Computed values

- single Ru adatom at an A step (with a square microfacet), with W in every third site of its edge, of Ru(0001): transition-state theory on PBEsol (remark: the same calculation in r2SCAN+rVV10 missed its lab check on barriers; the added element's arrangement is assumed) terrace diffusion hop rate per path at 25 °C 2.3 s⁻¹, terrace diffusion hop rate per path at 100 °C 640 s⁻¹, terrace diffusion hop rate per path at 250 °C 390000 s⁻¹, terrace diffusion hop rate per path at 400 °C 1.4e+07 s⁻¹
- the aqueous cleavage of the Hf-O bond of Hf(OH)3-OHf(OH)3 (a cluster model of HfO2) by F⁻, 2 further explicit waters, etchant at 1 mol/L, a path on which the metal first binds the new group: ωB97M-V/C-PCM//B3LYP-D4 (remark: this method missed its lab check; includes the metal's uptake of water; the metal may hold too few waters; forms with a further bridge, which can be much lower, were left out) G(product complex) − G(separated reactants) at 25 °C -105.8 kJ/mol
- atomic H adsorbed on Co/Si-terminated CoSi(100) precovered with 15.4 H per nm², 1.17 nm² cell: rev-vdW-DF2 (remark: this method missed its lab check on clean surfaces) formation energy referenced to gas-phase H2 0.03 eV, change in adsorption energy relative to the clean surface (positive = weaker binding) 0.25 eV
- amorphous In-Ga-Zn oxide (In:Ga:Zn = 1:1:4), O atom (of those within 4 Å) whose 1s level changes most at an O vacancy (charge 0): r²SCAN with half a core hole (remark: such values missed their lab check; a learned potential made the glass; some sites may ionize in a larger cell; some sites include a lasting rearrangement of the glass) site-averaged O K-edge XANES onset energy (25 sites, 0.25 Mb cross-section criterion, 1 eV broadening, energy scale aligned with the measured ZnO peak) 531.65 eV, onset energy E_onset of the O K absorption edge at 0.25 Mb (smallest of 25 site values, 1 eV broadening, calibrated against the measured ZnO peak) 530.98 eV, O K-edge onset (σ = 0.25 Mb, 1 eV broadening, calibrated to expt. ZnO peak, max. of 25 sites) 532.52 eV, O K-edge NEXAFS onset scatter (1σ, N = 25 sites) 0.42 eV, mean O K-edge absorption threshold energy over the 5 sites coordinated to 1 Ga and 3 Zn (defined at 0.25 Mb, 1 eV broadening, energy axis calibrated on the measured ZnO peak) 532.11 eV, mean O K-edge absorption threshold energy over the 3 sites coordinated to 2 In and 2 Zn (defined at 0.25 Mb, 1 eV broadening, energy axis calibrated on the measured ZnO peak) 531.31 eV